Simulation summary

r2SCAN+rVV10 gives the (01-12) facet of delafossite AgInO2 in R-3m, no. 166 a valence band maximum below the vacuum level of 5.53 eV.

r²SCAN gives the (010) facet of LiYI4 in P2/c, no. 13 a valence band maximum below the vacuum level of 6.98 eV.